Calculated properties

Formula	Space group	Case	Functional	Remark	Result
KMgPCl6	P312	+2.4% biaxial strain in the (10-10) plane	vdW-DF3-opt1	-	calculated min. direct gap 3.151 eV
ZrHf2SSe5	P3m1	-	HSE	-	calculated min. direct gap 1.760 eV
D022 VNi3	-	-0.8% [001] uniaxial strain	r²SCAN	-	lowest zone-centre optic mode frequency (negative when imaginary) 216.0 cm⁻¹
TaPd	P4/mmm, tetragonal	-	optB88-vdW	-	lowest zone-centre optic mode frequency (negative when imaginary) 120.0 cm⁻¹
ZnPt2Si2	C2/m	-	GGA-PBEsol	-	Debye temperature derived from elastic moduli 316.5 K
FeNi5Ga2	I4/mmm, tetragonal	-	GGA-PBEsol	-	ΔHf -0.26 eV per atom
Zn4Al3GaAs4O4	P1, triclinic	-	HSE	-	me* 0.16 mₑ
Ag2HgGeTe4	I-42m	-	r²SCAN	-	calculated band gap 0.00 eV
Pb8S3SeTe4	R-3m, rhombohedral	-	GGA-PBEsol	-	direction-averaged hole mass mh (harmonic mean) 0.106 mₑ; isotropic shear modulus μ (Hill approximation) 28.84 GPa; VRH-averaged elastic modulus E 72.78 GPa; elastic constant C11 88.09 GPa; elastic constant C12 26.36 GPa
Sc4CSe3	Cmmm, orthorhombic	-	r²SCAN	-	mean atomic volume 18.5 Å³/atom
LaY2Ga	Pmm2, orthorhombic	-	r²SCAN	doubtful: it relaxed to a cell whose proportions differ from the given one's by over 8%	electronic density of states near the Fermi level (within about 0.2 eV) 1.250 states/eV per atom; average band velocity magnitude at EF 2.594 10⁵ m/s; isotropic shear modulus μ (Hill approximation) 12.28 GPa; VRH-averaged elastic modulus E 33.62 GPa; ħω_p (directional average) 3.369 eV; (ρλ)_avg over directions 14.37 10⁻¹⁶ Ω m²
In2Ga2Sb3As	P3m1	+1.5% biaxial strain in the (0001) plane	HSE	-	calculated band gap 0.00 eV